When the gas-phase formation of Zr(SiCl3)F3 and HF from ZrF4 and SiHCl3 by silylation is calculated with ωB97M-V//ωB97X-D3(BJ) (remark: not checked against measurements; an atom bridges the metal and another atom in the product), the enthalpy change of the reaction at 298 K is 217.7 kJ/mol, the Gibbs free energy of reaction at 100 °C and 1 bar is 218.6 kJ/mol, the Gibbs free energy of reaction at 200 °C and 1 bar is 219.7 kJ/mol, the Gibbs free energy of reaction at 300 °C and 1 bar is 220.9 kJ/mol and the Gibbs free energy of reaction at 400 °C and 1 bar is 222.0 kJ/mol.
When the gas-phase protolysis SiH(N(CH3)2)3 + CH3OH → Si(N(CH3)2)3(OCH3) + H2 is calculated with PBE0-D3(BJ)//ωB97X-D3(BJ), the enthalpy change of the reaction at 298 K is -104.3 kJ/mol.
We ran PW6B95-D3(BJ)//ωB97X-D3(BJ) on Co(acac)2 + HI → Co(acac)I + Hacac (gas phase) (Hacac: acetylacetone (enol), acac: acetylacetonate) (remark: the same calculation in ωB97M-V missed its lab check on transition metals' reaction enthalpies) and found that its enthalpy change of the reaction at 298 K is 17.3 kJ/mol.
When the gas-phase formation of SiH2ISiCl3 and SiCl3I from SiH2I2 and Si2Cl6 by silylation is calculated with CCSD(T)//ωB97X-D3(BJ) (remark: not checked against measurements), the enthalpy change of the reaction at 298 K is 1.7 kJ/mol.
We ran r²SCAN-D4//ωB97X-D3(BJ) on the gas-phase ligand exchange VOCl3 + Al(C2H5)3 → VO(C2H5)Cl2 + Al(C2H5)2Cl (remark: not checked against measurements) and found that its enthalpy change of the reaction at 298 K is -63.6 kJ/mol.
When the gas-phase ligand-exchange reaction SnH2Cl2 + BH3 → SnH3Cl + BH2Cl is calculated with ωB97M-V//ωB97X-D3(BJ) (remark: not checked against measurements), the enthalpy change of the reaction at 298 K is -16.3 kJ/mol, the Gibbs free energy of reaction at 100 °C and 1 bar is -19.6 kJ/mol, the Gibbs free energy of reaction at 200 °C and 1 bar is -20.4 kJ/mol, the Gibbs free energy of reaction at 300 °C and 1 bar is -21.3 kJ/mol and the Gibbs free energy of reaction at 400 °C and 1 bar is -22.1 kJ/mol.
When the gas-phase protolysis Rh(NH2)F5 + NH3 → Rh(NH2)2F4 + HF is calculated with r²SCAN-D4//ωB97X-D3(BJ) (remark: the same calculation in ωB97M-V missed its lab check on transition metals' reaction enthalpies; spin-contaminated), the enthalpy change of the reaction at 298 K is -104.9 kJ/mol.
We ran PW6B95-D3(BJ)//ωB97X-D3(BJ) on the gas-phase reaction Hf(MeCp)2(CH3)2 + SiF(OH)(OSiH3)2 → Hf(OSiF(OSiH3)2)(MeCp)(CH3)2 + MeCpH (second reactant: a molecular model of a silanol beside a fluoride; surface modeled: silica; MeCpH: 1-methylcyclopentadiene) (remark: not checked against measurements) and found that its enthalpy change of the reaction at 298 K is -11.3 kJ/mol.
When the gas-phase ligand exchange Mo(CH2CHCH2)Cp(CO)2 + AlI3 → MoCpI(CO)2 + Al(CH2CHCH2)I2 is calculated with r²SCAN-D4//ωB97X-D3(BJ) (remark: not checked against measurements), the enthalpy change of the reaction at 298 K is 123.7 kJ/mol.
When the gas-phase ligand-exchange reaction ZrH2Cl2 + SiH4 → ZrH3Cl + SiH3Cl is calculated with ωB97M-V//ωB97X-D3(BJ) (remark: not checked against measurements), the enthalpy change of the reaction at 298 K is 129.4 kJ/mol, the Gibbs free energy of reaction at 100 °C and 1 bar is 125.9 kJ/mol, the Gibbs free energy of reaction at 200 °C and 1 bar is 124.7 kJ/mol, the Gibbs free energy of reaction at 300 °C and 1 bar is 123.4 kJ/mol and the Gibbs free energy of reaction at 400 °C and 1 bar is 122.1 kJ/mol.
When the gas-phase protolysis Co(tmeda)Cl2 + HN(CH3)2 → Co(N(CH3)2)(tmeda)Cl + HCl (tmeda: tetramethylethylenediamine) is calculated with PBE0-D3(BJ)//ωB97X-D3(BJ) (remark: the same calculation in ωB97M-V missed its lab check on transition metals' reaction enthalpies), the enthalpy change of the reaction at 298 K is 132.6 kJ/mol.
When the gas-phase ligand exchange SiH2ClCH3 + AlH3 → SiH3Cl + AlH2(CH3) is calculated with PW6B95-D3(BJ)//ωB97X-D3(BJ) (remark: not checked against measurements), the enthalpy change of the reaction at 298 K is 6.9 kJ/mol.